Simulation summary

Q: What does r2SCAN give for YTiNbO6 (Pna21)?
A: The magnetic moment is 0.0 μB per atom.

Q: What does HSE06 give for Al2TiO5 (C2/c)?
A: The magnetic moment is 0.0 μB per atom.